First-principles data

We ran PBEsol on rhombohedral NiPtF₂(112̄0) surface (space group R3̄m, rhombohedral) (8.4 Å film) and found that its average DOS within approximately ±0.2 eV of the Fermi level is 0.690 states/eV per atom, its spin polarisation near the Fermi level is -48.30 % and its highest spin moment of any atom is 1.654 Bohr magnetons.

When hexagonal IrV₂C(112̄0) surface (space group P6₃/mmc, hexagonal) (5.6 Å film) is calculated with r2SCAN, the average DOS within approximately ±0.2 eV of the Fermi level is 0.884 states/eV per atom.

We ran r2SCAN on tetragonal RhFe₄Zr₅(110) surface (space group P4/mmm, tetragonal) (4.5 Å film) and found that its specific surface energy is 1.68 J m⁻².

When cubic chromium metal (Cr) (space group Pm3̄n, cubic) is calculated with PBEsol, the average DOS within approximately ±0.4 eV of the Fermi level is 0.824 states/eV per atom.

We ran HSE06 on tetragonal V₅B₂C (space group I4/mcm, tetragonal) and found that its B_0 is 296 GPa.

When monoclinic lutetium orthoniobate (LuNbO₄) (space group C2/m, monoclinic) is calculated with HISS+SOC, the theoretical direct band gap is 6.197 eV.

When the (010) surface of TlInF3 (space group C2/m) (6.5 Å film) is calculated with LDA, the electron affinity is 3.91 eV.

When Fe2CoPt3 (space group P2/m) is calculated with PBEsol (remark: without LO-TO splitting), the highest phonon wavenumber at q = 0 (without LO–TO splitting) is 253 1/cm.

We ran vdW-DF-C09 on a neutral Pt antisite on the Hf site in trigonal Pt₃HfMg₂ (space group P3̄m1, trigonal) (36-atom cell, from the pure elements) (remark: doubtful: it includes the strain energy of another functional's geometry) and found that its energy of formation is 2.01 eV.

We ran PBEsol on ScPt2Zn (space group P63/mmc) and found that its lowest zone-center optical phonon frequency (negative if imaginary) is 54.32 1/cm.

When substitutional Ca on the Gd site in cubic InCu₄Gd (space group F4̄3m, cubic) (1 in 4) is calculated with r2SCAN, the theoretical energy gap between occupied and unoccupied states is 0.000 eV.

We ran OFR2 on L12 AuCu3 (space group Pm-3m) and found that its average DOS within approximately ±0.4 eV of the Fermi level is 0.296 states/eV per atom.